Simulation summary

HSE06 gives a (001) slab of Br$_{6}$IrK$_{2}$ in C2/m (17.8 Å film) a largest local spin magnetic moment μ$_{spin}$ of 0.688 Bohr magnetons.